HSE run on Li6CaPb2O6 (R-3) finished: calculated band gap = 3.36 eV
HSE run on MgInCl3 (R-3) finished: calculated band gap = 3.65 eV
r²SCAN run on Rb2LiAlF6 (Fm-3m) finished: volume = 13.2 Å³ per atom
r²SCAN run on hexagonal MoP finished: phonon-limited resistivity at 300 K along the best direction in r2SCAN = 9.09 μΩ cm